DFT results

Calculations on NiAs-type RhBi with r2SCAN meta-GGA (remark: doubtful: differences from other cells or methods may come from unequal k-meshes, smearings or other settings) yield a lowest optical phonon at the zone centre (negative if imaginary) of 99.36 cm⁻¹.

With PBEsol+D3(BJ), we obtain for B3 aluminum phosphide ((001) biaxial strain, ε = +0.8%) a lowest optical phonon at the zone centre (negative if imaginary) of 440.7 cm⁻¹.

With DFT (PBEsol), we obtain for zinc-blende copper(I) chloride (F-43m) (uniaxial [001] strain of +1%) a lowest optical phonon at the zone centre (negative if imaginary) of 166.7 cm⁻¹.

Calculations on tetragonal SiO<sub>2</sub> (silica) (I4<sub>1</sub>/amd) with DFT (PBE) yield a lowest optical phonon at the zone centre (negative if imaginary) of 335.4 cm⁻¹.

With DFT (PBE), we obtain for trigonal Ag<sub>3</sub>FBr<sub>2</sub> (P-3m1) a lowest optical phonon at the zone centre (negative if imaginary) of 30.71 cm⁻¹.

Calculations on HfZrMo4N6 (R3) with PET-OMat-S (machine-learned potential) yield a lowest optical phonon at the zone centre (negative if imaginary) of 130.0 cm⁻¹.

Calculations on hexagonal yttrium oxide (P-3m1) with MACE-MPA-0 (machine-learned potential) yield a lowest optical phonon at the zone centre (negative if imaginary) of 131.9 cm⁻¹.

With DFT (PBEsol), we obtain for B1 indium nitride (ε = +1.6% along [001], all other strain components zero) a lowest optical phonon at the zone centre (negative if imaginary) of 225.1 cm⁻¹.

Calculations on ZrO2 (P42/nmc) with optB88-vdW yield a lowest optical phonon at the zone centre (negative if imaginary) of 97.14 cm⁻¹.

With DFT-LDA, we obtain for 1T-TaSe2 (P-3m1) a lowest optical phonon at the zone centre (negative if imaginary) of 159.4 cm⁻¹.

Calculations on tetragonal ordered CdS<sub>0.5</sub>Se<sub>0.5</sub> (P-4m2) with MACE-MPA-0 (machine-learned potential) yield a lowest optical phonon at the zone centre (negative if imaginary) of 43.15 cm⁻¹.

With SevenNet-l3i5 (machine-learned potential), we obtain for a 2D sheet of InOCl (indium oxychloride) (under an in-plane biaxial strain of +2.4%) a lowest optical phonon at the zone centre (negative if imaginary) of 71.01 cm⁻¹.

Calculations on trigonal BaSr<sub>2</sub>O<sub>3</sub> (P-3m1) with SevenNet-l3i5 (machine-learned potential) yield a lowest optical phonon at the zone centre (negative if imaginary) of 65.19 cm⁻¹.

Calculations on cubic ThO<sub>2</sub> (thorium dioxide) (Fm-3m) with PET-MAD-S 1.6 (machine-learned potential) yield a lowest optical phonon at the zone centre (negative if imaginary) of 268.4 cm⁻¹.

With SevenNet-0 (machine-learned potential), we obtain for hexagonal AgAl<sub>5</sub>Cu (P-6m2) a lowest optical phonon at the zone centre (negative if imaginary) of 21.95 cm⁻¹.

With PET-MAD-S 1.6 (machine-learned potential), we obtain for trigonal InGaAlSb<sub>3</sub> (P3m1) a lowest optical phonon at the zone centre (negative if imaginary) of 25.87 cm⁻¹.

With SevenNet-l3i5+D3(BJ) (machine-learned potential), we obtain for rhombohedral Mg<sub>2</sub>TiSiO<sub>6</sub> (R3) a lowest optical phonon at the zone centre (negative if imaginary) of 230.7 cm⁻¹.

With rev-vdW-DF2, we obtain for trigonal PbSnCO (P3m1) a lowest optical phonon at the zone centre (negative if imaginary) of 45.83 cm⁻¹.

Calculations on orthorhombic B<sub>2</sub>AlSb<sub>3</sub> (Imm2) with r2SCAN meta-GGA yield a lowest optical phonon at the zone centre (negative if imaginary) of 73.67 cm⁻¹.

With PET-OMat-S (machine-learned potential), we obtain for hexagonal CaGa<sub>2</sub> (P6<sub>3</sub>/mmc) ((0001) biaxial strain, ε = +2%) a lowest optical phonon at the zone centre (negative if imaginary) of 99.76 cm⁻¹.

Calculations on Ba3PbS4 (Pm-3m) with optB88-vdW yield a lowest optical phonon at the zone centre (negative if imaginary) of -93.93 cm⁻¹.

With rev-vdW-DF2, we obtain for rhombohedral B<sub>2</sub>S<sub>3</sub> (boron sulfide) (R-3c) a lowest optical phonon at the zone centre (negative if imaginary) of 46.50 cm⁻¹.

Calculations on monoclinic PtP<sub>2</sub> (platinum diphosphide) (C2/c) with DFT (PBE) yield a lowest optical phonon at the zone centre (negative if imaginary) of 99.01 cm⁻¹.

With DFT (PBE), we obtain for rutile SnO2 (P42/mnm) a lowest optical phonon at the zone centre (negative if imaginary) of 109.8 cm⁻¹.